Formula, Case, Theory, Remark, net per-cycle Ru growth at 300 °C [atoms/nm²]
"thermal ALD of Ru on Ru(0001) from Ru(CH3)Cp(CO)2, then NH3, then H2", "doses: 10 Pa for 2 s then 100 Pa for 10 s then 100 Pa for 10 s, with 5 s purges", a mean-field microkinetic model on RPBE//rev-vdW-DF2 (worse than guessing on published processes), "this model missed its lab check; the model has no sink for the precursor's carbon, so any that stays limits growth; self-limited growth, with solid C favoured; not yet steady", 0.16